{"formula": "NaAlTe2", "sg": "C2", "xc": "PET-OMat-S (machine-learned potential)", "formation energy from the elements [eV atom⁻¹]": -0.7}
{"formula": "InBa2O3F", "sg": "P4/nmm, No. 129", "case": "under biaxial strain of +2% in the (001) plane", "xc": "v2-sregTM", "theoretical smallest direct gap [eV]": 2.903}
{"formula": "NbHfCo4Si4", "sg": "Cmmm, No. 65", "case": "+2.4% [100] uniaxial strain", "xc": "hybrid DFT (HSE06)", "remark": "without LO-TO splitting", "highest Γ-point phonon frequency [cm⁻¹]": 541}
{"formula": "ScCa2O3Cl", "sg": "P4/nmm, No. 129", "case": "lattice fixed to that of Sr2ScO3Cl", "xc": "DFT (r2SCAN)", "remark": "without LO-TO splitting", "highest Γ-point phonon frequency [cm⁻¹]": 698}